We ran PBEsol+DMFT on hexagonal Co2Ge (P63/mmc) and found that its largest lasting moment of a d shell in the paramagnet is 0.393 μB, its largest instantaneous moment of a d shell is 1.458 μB and its mass enhancement of the quasiparticles is 1.616. When Hf2MoMn3 (R-3m) is calculated with r2SCAN meta-GGA (remark: doubtful), the transverse speed of sound in a polycrystal is 2.719 km/s and the elastic Debye temperature is 360.8 K.